Computed values

1. La4BiS7 (P-4m2), at 4 GPa: r²SCAN volume 23 Å³ per atom